DFT results

compound  case  theory  remark  Ir 4f7/2 core-level binding energy relative to EF (calibrated against one experimental peak) [eV]  ΔBE(Ir 4f7/2) vs. the substrate peak [eV]  initial-state contribution to the Ir 4f7/2 core-level shift relative to the substrate peak [eV]  Ir 4f7/2 XPS shift due to final-state effects, measured from the substrate's own peak [eV]
Ir(111)-(2×2) with 0.25 ML of O in fcc sites  surface Ir atom (bonded to 9 Ir, and to C of the adsorbate; 1.2 Å below the adsorbate-free surface's top heavy atom) beside intact adsorbed aniline, at a coverage of 0.98/nm²  r2SCAN ΔSCF on r2SCAN+rVV10 geometries  its lab check passed, but had no case like this; a bond of the surface opens  60.38  -0.43  -0.55  0.12